Simulation summary

crystal  symmetry  case  functional  calculated smallest direct gap [eV]  lab value
orthorhombic Ge3HfO8  No. 71  -0.75% uniaxial strain along [010]  HSE06@PBE  3.428  -
trigonal ordered InSe0.75S0.25  No. 156  -  r2SCAN+D3(BJ)  0.897  -
cubic CaSnO3  -  -  PBEsol  1.930  -
chalcopyrite CuInS2  -  -  rSCAN  0.232  band gap 1.5 eV (chalcopyrite)
α-Ga2O3  R-3c  +1.5% biaxial strain in the (0001) plane  HSE06@PBE  4.222  unstrained Ga2O3 (α (corundum), R-3c): smallest direct gap 5.3 eV
ordered W0.5Mo0.5Se2  -  sheet, +1.5% uniaxial strain in its plane, at right angles to a shortest lattice vector  GFN1-xTB (tight binding)  1.560  -
ZnSe  -  +2.4% uniaxial strain along [110]  HSE06@PBE  2.254  unstrained ZnSe (cubic, F-43m): band gap 2.67 eV (300 K)
rhombohedral InAlAsP  No. 160  -  PBE  0.817  -